compound	theory	binding energy [meV/Å²]	spacing [Å]	interface dipole [eV]
monolayer ZrSSe stacked on monolayer MoₓW₁₋ₓSe₂ (x = 0.25)	r2SCAN+rVV10	15.7	3.51	0.103